Computed values

compound  case  method  remark  result
clean, distorted cubic TaN(100) surface  N atom (bonded to 2 C and Hf, and to Ta of the surface; N-C 1.47 to 1.49 Å, N-Hf 2.28 Å, N-surface Ta 2.32 Å; one of 2 alike) of intact adsorbed Hf(NEtMe)4, surface coverage 0.65 nm⁻²  r2SCAN on r2SCAN+rVV10 geometries  the thin slab distorts; the surface is metastable, as it has a lower form  ground-state partial charge on N from Bader analysis -1.28 e; max–min spread in initial-state N 1s chemical shifts among like atoms 0.08 eV
bare W(110)  N atom (in C12H30MoN4; bonded to 2 C and Mo) of reacted Mo(NtBu)2(NMe2)2 (split into C10H24MoN3 (on W) and C2H6N (on W)), coverage 0.67 per nm²  r2SCAN on r2SCAN+rVV10 geometries  other products may be lower  ground-state partial charge on N from Bader analysis -1.21 e; QTAIM charge of N in the presence of the core hole, including the hole's charge -1.18 e; adsorbate Bader electron gain in the core-hole state (overstates charge transfer) 0.77
Mo(110)-(2×1) with 0.5 ML of O in threefold hollow sites  N atom (bonded to 2 C and Hf, and to Mo of the surface; one of 2 alike) of intact adsorbed Hf(NEtMe)4, surface coverage 0.55 nm⁻²  r2SCAN on r2SCAN+rVV10 geometries  at best metastable, as a reacted form is lower  ground-state partial charge on N from Bader analysis -1.20 e; QTAIM charge of N in the presence of the core hole, including the hole's charge -1.18 e; adsorbate Bader electron gain in the core-hole state (overstates charge transfer) 0.51
GaN  aluminum-nitrogen pair (Al_Ga–N_i), in the q = +3 charge state  r2SCAN meta-GGA  -  q_Bader(N) for one atom 1.0 Å from the defect center -0.24 e; ⟨q_Bader⟩ over 3 N atoms at 2.0 Å from the defect centre -1.76 e; q_Bader(N) for one atom 2.1 Å from the defect center -0.25 e; q_Bader(N) for one atom 3.2 Å from the defect center -1.76 e; ⟨q_Bader⟩ over 3 Ga atoms at 3.2 Å from the defect centre 1.64 e; ⟨q_Bader⟩ over 3 Ga atoms at 3.4 Å from the defect centre 1.61 e
adsorbate-free β-Si3N4(0001)  surface N atom (bonded to 2 Si, and to Si of the adsorbate; 0.3 Å below the adsorbate-free surface's top heavy atom) beside reacted Si2Cl6 (split into Cl4Si2 (on N and Si) and 2 × Cl (on Si)), surface coverage 0.67 nm⁻²  r2SCAN on r2SCAN+rVV10 geometries  the surface is metastable, as it has a lower form; other products may be lower  ground-state partial charge on N from Bader analysis -2.24 e; QTAIM charge of N in the presence of the core hole, including the hole's charge -1.70 e
clean TiN(100)  N atom (in C12H29N3Ta; bonded to 2 C and Ta) of the adsorbed product of the step Ta(NtBu)(NEt2)3 → Ta(NtBu)(NEt2)2* + NEt2*, surface coverage 0.86 nm⁻²  r2SCAN on r2SCAN+rVV10 geometries  the product may have lower forms  ground-state partial charge on N from Bader analysis -1.27 e
hydroxylated α-Al2O3(0001), with 15.3 bridging OH per nm²  N atom (in C12H29N3Ta; bonded to C and Ta) of the adsorbed product of the step O-H* + Ta(NtBu)(NEt2)3 → O-Ta(NtBu)(NEt2)2* + HNEt2, coverage 0.73 per nm²  r2SCAN on r2SCAN+rVV10 geometries  the product may have lower forms  ground-state partial charge on N from Bader analysis -1.27 e; QTAIM charge of N in the presence of the core hole, including the hole's charge -1.15 e; adsorbate Bader electron gain in the core-hole state (overstates charge transfer) 0.20
ZnO(0001) (wurtzite, hydroxylated, 5.6 bridging OH/nm²)  N atom (in C8H24N4Ta; bonded to 2 C and Ta, and to Zn of the surface) of the adsorbed product of the step O-H* + Ta(NMe2)5 → O-Ta(NMe2)4* + HNMe2, surface coverage 0.92 nm⁻²  r2SCAN on r2SCAN+rVV10 geometries  the slab has an unscreened polarization field; the product may have lower forms  ground-state partial charge on N from Bader analysis -1.23 e; QTAIM charge of N in the presence of the core hole, including the hole's charge -1.18 e; adsorbate Bader electron gain in the core-hole state (overstates charge transfer) 0.24